Simulation summary

| Crystal | Space group | Functional | Remark | Formation energy [eV/atom] |
|---|---|---|---|---|
| triclinic BaCu2TiS3Se | P1, No. 1 | r2SCAN | - | -1.29 |
| cubic Co3PtN | Pm-3m, No. 221 | TPSS | - | 0.01 |
| RbGaC2O6 | R-3 | LDA | - | -1.87 |
| hexagonal SrPdAs | P6_3/mmc, No. 194 | HSE06 | - | -1.10 |
| trigonal Mg2CdZn3O6 | P3m1, No. 156 | PBEsol | - | -1.76 |
| rhombohedral Pd2Zn3 | R-3m, No. 166 | PET-MAD-S 1.6 (machine-learned potential) | - | -0.46 |
| Ba4SbTe2Br | I4/mmm | SevenNet-l3i5 (machine-learned potential) | - | -1.70 |
| tetragonal BeAg2SiSe4 | I-4, No. 82 | r2SCAN+D4 | doubtful: it includes the strain energy of another functional's geometry | -0.48 |
| WRu2Ni | P4/mmm | LDA | doubtful: it includes the strain energy of another functional's geometry | -0.03 |
| trigonal SrLaAu2P2 | P-3m1, No. 164 | HSE06 | - | -1.04 |
| hexagonal Mg5Pd | P-62m, No. 189 | PBEsol | - | -0.22 |
| tetragonal TiAuAl2 | P4/mmm, No. 123 | HSE06 | - | -0.53 |